First-principles data

| Crystal | Functional | Remark | Activation energy from the adsorbed reactant [eV] |
|---|---|---|---|
| RuHF4* dissociation to RuF4* + H* on the RuAl(110) surface exposing both Al and Ru | optB88-vdW//rev-vdW-DF2 | the same calculation in rev-vdW-DF2 missed its lab check | 0.18 |